Calculated properties

Within SevenNet-l3i5 (machine-learned potential), K2PF5 (I4mm) is found to have a C44 of 7.65 GPa, a Voigt-Reuss-Hill Poisson ratio ν_VRH of 0.298, a polycrystalline longitudinal elastic wave velocity vl of 3.676 km/s, a vt (polycrystal) of 1.973 km/s and a θD from elastic constants of 252.1 K.

Within PET-OMat-S (machine-learned potential), intermetallic Mg2NiAg3 (R-3m) is found to have a C44 of 25.61 GPa, a Voigt-Reuss-Hill Poisson ratio ν_VRH of 0.337, a polycrystalline longitudinal elastic wave velocity vl of 4.224 km/s, a vt (polycrystal) of 2.095 km/s and a θD from elastic constants of 267.2 K.

Within PET-OMAD-S (machine-learned potential), CsLi2TeCl (I4mm) is found to have a C44 of 0.74 GPa, a Voigt-Reuss-Hill Poisson ratio ν_VRH of 0.338, a polycrystalline longitudinal elastic wave velocity vl of 2.327 km/s, a vt (polycrystal) of 1.151 km/s and a θD from elastic constants of 126.0 K.

cesium potassium lead fluoride (CsKPbF6) (P312) was studied in SevenNet-l3i5 (machine-learned potential), where its C44 equals 7.94 GPa, its Voigt-Reuss-Hill Poisson ratio ν_VRH equals 0.315, its polycrystalline longitudinal elastic wave velocity vl equals 2.497 km/s, its vt (polycrystal) equals 1.297 km/s and its θD from elastic constants equals 148.1 K.

Ti2Se3 (R-3c) was studied in PET-OMat-S (machine-learned potential), where its C44 equals 71.34 GPa, its Voigt-Reuss-Hill Poisson ratio ν_VRH equals 0.237, its polycrystalline longitudinal elastic wave velocity vl equals 5.111 km/s, its vt (polycrystal) equals 3.000 km/s and its θD from elastic constants equals 359.9 K.

Within r2SCAN, chalcopyrite CuBSe2 is found to have a C44 of 69.25 GPa, a highest Γ-point phonon frequency of the simulation cell of 580.4 cm^-1, a Voigt-Reuss-Hill Poisson ratio ν_VRH of 0.266, a polycrystalline longitudinal elastic wave velocity vl of 5.467 km/s, a vt (polycrystal) of 3.088 km/s and a θD from elastic constants of 398.4 K.

ordered W0.5Mo0.5Pt (P4/mmm) was studied in PET-OMat-S (machine-learned potential), where its C44 equals 174.2 GPa, its Voigt-Reuss-Hill Poisson ratio ν_VRH equals 0.281, its polycrystalline longitudinal elastic wave velocity vl equals 5.030 km/s, its vt (polycrystal) equals 2.774 km/s and its θD from elastic constants equals 369.3 K.

scandium indium selenide (ScIn3Se6) (R3) was studied in SevenNet-l3i5 (machine-learned potential), where its C44 equals 11.66 GPa, its Voigt-Reuss-Hill Poisson ratio ν_VRH equals 0.377, its polycrystalline longitudinal elastic wave velocity vl equals 3.709 km/s, its vt (polycrystal) equals 1.646 km/s and its θD from elastic constants equals 185.9 K.

ZrSiC2 (P3m1) was studied in PET-OMat-S+D3(BJ) (machine-learned potential), where its C44 equals 8.24 GPa, its Voigt-Reuss-Hill Poisson ratio ν_VRH equals 0.408, its polycrystalline longitudinal elastic wave velocity vl equals 6.480 km/s, its vt (polycrystal) equals 2.549 km/s and its θD from elastic constants equals 363.4 K.

Within MACE-MPA-0+D3(BJ) (machine-learned potential), ordered KCaSb0.5As0.5 (P4mm) is found to have a C44 of 7.58 GPa, a Voigt-Reuss-Hill Poisson ratio ν_VRH of 0.299, a polycrystalline longitudinal elastic wave velocity vl of 3.865 km/s, a vt (polycrystal) of 2.068 km/s and a θD from elastic constants of 212.5 K.

intermetallic Mo2Co3Pt (P-6m2) was studied in EAM (force field), where its C44 equals 38.54 GPa, its Voigt-Reuss-Hill Poisson ratio ν_VRH equals 0.412, its polycrystalline longitudinal elastic wave velocity vl equals 4.097 km/s, its vt (polycrystal) equals 1.587 km/s and its θD from elastic constants equals 225.8 K.

scandium molybdenum tin nitride (Sc3MoSn2N2) (P3m1) was studied in MACE-MPA-0 (machine-learned potential), where its C44 equals 67.23 GPa, its Voigt-Reuss-Hill Poisson ratio ν_VRH equals 0.255, its polycrystalline longitudinal elastic wave velocity vl equals 5.625 km/s, its vt (polycrystal) equals 3.226 km/s and its θD from elastic constants equals 419.1 K.